When Ca3P2 [I-42d] (no spin) is calculated with r2SCAN meta-GGA, the volume is 27.1 Å³ per atom.
We ran r2SCAN+U+rVV10 on FeVO3 [R-3, No. 148] and found that its net magnetic moment is 0.60 μB per atom. When FeVO3 (phase not stated) is measured, the saturation moment per atom is 0.03 μB (4.2 K, at 11 kG, weak net moment, vibrating coil magnetometer).
When Sr3Cu2Cr2O5S2 [I4/mmm, No. 139] is calculated with r2SCAN meta-GGA, the formation energy is -2.16 eV per atom.
We ran DFT (PBEsol) on LaNi2Ge2 [I4/mmm] and found that its density is 7.90 g/cm³ and its states at Fermi level is 0.84 per eV per atom.
We ran r2SCAN+rVV10 on CaS·2H2O [P4mm, No. 99] and found that its density is 2.20 g/cm³, its energy above competing phases is 57 meV/atom and its cohesive energy is 3.91 eV/atom.
We ran DFT (PBE) on ThNi2 [Cmmm, No. 65] and found that its density is 10.49 g/cm³, its cohesive energy is 5.70 eV/atom and its states at Fermi level is 1.12 per eV per atom.
We ran r2SCAN meta-GGA on RbBiO3 [R-3, No. 148] and found that its volume is 18.4 Å³ per atom.
We ran DFT (PBEsol) on Na2FeRhO6 [R3, No. 146] (remark: the magnetic order is undecided) and found that its net magnetic moment is 0.10 μB per atom.
When GdCoO3 [Pnma, No. 62] is calculated with DFT (PBE), the computed band gap is 0.29 eV.
We ran r2SCAN+rVV10 on SrAs3 [C2/m, No. 12] and found that its net magnetic moment is 0.00 μB per atom.
We ran r2SCAN meta-GGA on Fe3Ga2Ge3 [P-4n2, No. 118] and found that its volume is 13.9 Å³ per atom.
When CsTlO2 [R-3m] is calculated with r2SCANh, the volume is 18.1 Å³ per atom.